Task: estimate the r²SCAN result for TiRuRhGa [F-43m] (at 600 K).
Answer: cubic anharmonicity of the forces at classical thermal amplitudes as a percentage of the harmonic term 15, 100 × τ_4ph⁻¹/τ_total⁻¹ for heat-carrying modes 18 and tunnelling contribution as a percentage of thermal conductivity 1

Q: What does r²SCAN+rVV10 give for TaBa₃As₃O [No. 62] (at 600 kelvin)?
A: The cubic anharmonicity of the forces at classical thermal amplitudes as a percentage of the harmonic term is 25, the 100 × τ_4ph⁻¹/τ_total⁻¹ for heat-carrying modes is 10 and the tunnelling contribution as a percentage of thermal conductivity is 15.

Task: estimate the r²SCAN+rVV10 result for Fe₂Cs₃S₄ [No. 62] (at 300 kelvin).
Answer: cubic anharmonicity of the forces at classical thermal amplitudes as a percentage of the harmonic term 24, 100 × τ_4ph⁻¹/τ_total⁻¹ for heat-carrying modes 12 and tunnelling contribution as a percentage of thermal conductivity 24

Q: What does r²SCAN+U give for praseodymium chromite [No. 62] (at 600 kelvin)?
A: The cubic anharmonicity of the forces at classical thermal amplitudes as a percentage of the harmonic term is 19, the 100 × τ_4ph⁻¹/τ_total⁻¹ for heat-carrying modes is 9 and the tunnelling contribution as a percentage of thermal conductivity is 14.

Q: What does r²SCAN give for MgGeB₂O₆ [No. 148] (at 600 kelvin)?
A: The cubic anharmonicity of the forces at classical thermal amplitudes as a percentage of the harmonic term is 17, the 100 × τ_4ph⁻¹/τ_total⁻¹ for heat-carrying modes is 7 and the tunnelling contribution as a percentage of thermal conductivity is 6.

Task: estimate the r²SCAN result for Bi₂NdO₄I [No. 123] (at 300 kelvin).
Answer: cubic anharmonicity of the forces at classical thermal amplitudes as a percentage of the harmonic term 16, 100 × τ_4ph⁻¹/τ_total⁻¹ for heat-carrying modes 16 and tunnelling contribution as a percentage of thermal conductivity 4

Task: estimate the r²SCAN result for Cr₂MnSe₃S [No. 8] (at 300 kelvin).
Answer: cubic anharmonicity of the forces at classical thermal amplitudes as a percentage of the harmonic term 17, 100 × τ_4ph⁻¹/τ_total⁻¹ for heat-carrying modes 6 and tunnelling contribution as a percentage of thermal conductivity 3

Q: What does r²SCAN+rVV10 give for NbP₂S₆ [No. 1] (at 300 kelvin)?
A: The cubic anharmonicity of the forces at classical thermal amplitudes as a percentage of the harmonic term is 17, the 100 × τ_4ph⁻¹/τ_total⁻¹ for heat-carrying modes is 6 and the tunnelling contribution as a percentage of thermal conductivity is 2.

Q: What does r²SCAN give for Al₄Ba₃O₉ [No. 2] (at 300 kelvin)?
A: The cubic anharmonicity of the forces at classical thermal amplitudes as a percentage of the harmonic term is 16, the 100 × τ_4ph⁻¹/τ_total⁻¹ for heat-carrying modes is 9 and the tunnelling contribution as a percentage of thermal conductivity is 15.

Q: What does r²SCAN give for D8m pentavanadium trisilicide (at 300 kelvin)?
A: The cubic anharmonicity of the forces at classical thermal amplitudes as a percentage of the harmonic term is 13, the 100 × τ_4ph⁻¹/τ_total⁻¹ for heat-carrying modes is 4 and the tunnelling contribution as a percentage of thermal conductivity is 3.

Task: estimate the r²SCAN+rVV10 result for zincblende manganese telluride (at 300 kelvin).
Answer: cubic anharmonicity of the forces at classical thermal amplitudes as a percentage of the harmonic term 25, 100 × τ_4ph⁻¹/τ_total⁻¹ for heat-carrying modes 48 and tunnelling contribution as a percentage of thermal conductivity 1

Q: What does r²SCAN+U give for spinel cobalt rhodite (at 600 kelvin)?
A: The cubic anharmonicity of the forces at classical thermal amplitudes as a percentage of the harmonic term is 21, the 100 × τ_4ph⁻¹/τ_total⁻¹ for heat-carrying modes is 11 and the tunnelling contribution as a percentage of thermal conductivity is 2.

Task: estimate the r²SCAN result for cubic perovskite cesium magnesium fluoride (at 300 kelvin).
Answer: cubic anharmonicity of the forces at classical thermal amplitudes as a percentage of the harmonic term 19, 100 × τ_4ph⁻¹/τ_total⁻¹ for heat-carrying modes 9 and tunnelling contribution as a percentage of thermal conductivity 9

Task: estimate the r²SCAN result for NdAl3(BO3)4 [R32] (at 600 K).
Answer: cubic anharmonicity of the forces at classical thermal amplitudes as a percentage of the harmonic term 16, 100 × τ_4ph⁻¹/τ_total⁻¹ for heat-carrying modes 14 and tunnelling contribution as a percentage of thermal conductivity 20

Q: What does r²SCAN+rVV10 give for TbCsS₂ [No. 166] (at 600 kelvin)?
A: The cubic anharmonicity of the forces at classical thermal amplitudes as a percentage of the harmonic term is 29, the 100 × τ_4ph⁻¹/τ_total⁻¹ for heat-carrying modes is 20 and the tunnelling contribution as a percentage of thermal conductivity is 5.

Q: What does r²SCAN give for CuLuO₂ [No. 166] (at 300 kelvin)?
A: The cubic anharmonicity of the forces at classical thermal amplitudes as a percentage of the harmonic term is 19, the 100 × τ_4ph⁻¹/τ_total⁻¹ for heat-carrying modes is 13 and the tunnelling contribution as a percentage of thermal conductivity is 0.00.